Simulation summary

crystal & method & remark & Ti self-interstitial migration energy along [1$\bar{2}$10] [eV] & Ti self-interstitial migration energy along [10$\bar{1}$$\bar{1}$] [eV] \\
\hline
Ti self-diffusion along the (10-12)[1-210] symmetric tilt grain boundary in hcp Ti & DFT-PBEsol & the same calculation in r2SCAN missed its lab check & 0.19 & 0.43 \\